DFT results

Calculations on the (001) triclinic Cd₂₁SSe₂₂ surface in No. 2 with r²SCAN (remark: perhaps lowered by a distortion) yield a surface energy of 0.28 J/m².
Calculations on a (0001) slab of hexagonal potassium niobium oxide (KNbO₂) in No. 187 with r²SCAN yield an IP of 2.69 eV.
Calculations on Y2ThNi2 in Pnnm with r²SCAN yield an average volume per atom of 23.3 Å³/atom.
Calculations on a (110) slab of tetragonal lead copper oxide (PbCu₂O₄) in No. 88 with r2SCAN+U+rVV10 yield a surface energy of 1.50 J/m².
Calculations on Mn2RhAu in P4/nmm with r²SCAN yield a G-modulus of 55 GPa and an elastic modulus of 145 GPa.
Calculations on tetragonal yttrium manganese silicide (YMn₂Si₂) in No. 139 with SCAN yield an average volume per atom of 15.6 Å³/atom.
With r²SCAN, we obtain for triclinic S₂₄Sc₂₃Se₂₄Tl in No. 1 an enthalpy of formation of -1.63 eV atom⁻¹.
With r²SCAN, we obtain for a (116) slab of tetragonal yttrium cobalt boride (YCo₂B₂) in No. 139 (spin-unpolarized) a work function Φ of 3.68 eV.